Simulation summary

r²SCAN gives a vacant N site near the interface of SiO2 on both polar faces of Al0.25Ga0.75N (1.3 Å into the Al0.25Ga0.75N from interface 1, the metal face, (0001), of Al0.25Ga0.75N against SiO2, at a site bonded to 1 Al + 3 Ga) (remark: one site in one model; shallow levels aren't counted; the defect moves or rebonds away from this site) a thermodynamically stable charge state for EF at the Al0.25Ga0.75N valence band maximum of 3 e.
HISS predicts that V_N near the Al2O3/Al0.25Ga0.75N(0001) interface (6.1 Å into Al0.25Ga0.75N from interface 2, N-polarity (000-1) face of Al0.25Ga0.75N touching Al2O3, 4 bonds to Ga) (remark: one site in one model; shallow levels aren't counted) has a thermodynamically stable charge state for EF at the Al0.25Ga0.75N valence band maximum of 3 e and a thermodynamically stable charge state at EF = E_CBM in Al0.25Ga0.75N of -1 e.
HISS gives an N dangling bond (backed by two Al and one Ga) with Se in place of the N near the interface of Si3N4 on the polar faces of Al0.25Ga0.75N (1.0 Å into the Al0.25Ga0.75N from interface 2, the N face, (000-1), of Al0.25Ga0.75N against Si3N4) (remark: one site in one model; shallow levels aren't counted; the carrier is trapped on other atoms nearby; its depth differs with its charge) a thermodynamically stable charge state for EF at the Al0.25Ga0.75N valence band maximum of 2 e and a thermodynamically stable charge state at EF = E_CBM in Al0.25Ga0.75N of 0.00 e.